Formula & Space group & Case & Functional & Result \\
\hline
BeAl$_2$SiN$_4$ & I-42m & Be vacancy (V$_\text{Be}$), in the growth regime where the defect forms most readily & r2SCAN with HSE06 band edges & defect formation energy at mid-gap 4.40 eV \\
huntite-type cerium scandium borate & - & (01-12)-oriented surface, terminated by half a plane of O over ScB, half a plane of O and O & r2SCAN+U & directionally averaged tensile surface stress 1.1 N/m \\